DFT results

compound, symmetry, theory, result
C7H20ClO2PSi2, P-1, r2SCAN+rVV10, elastic constant (C24) 0.3 GPa; elastic constant (C25) 0.0 GPa; elastic constant (C26) -0.8 GPa; elastic constant (C34) 0.4 GPa; elastic constant (C35) 1.2 GPa; elastic constant (C36) -1.3 GPa
Ti3NiO, Cmcm, DFT-r2SCAN, nearest neighbours (Ti–O) 2.10 Å; nearest neighbours (Ti–Ni) 2.48 Å
ZnFeO(PO4), Cc, DFT-HSE06, sizes of the largest moments within atomic spheres (Fe) 3.97 μB
C9H6CoN6O2, C2/m, DFT-HSE06, theoretical band gap 3.12 eV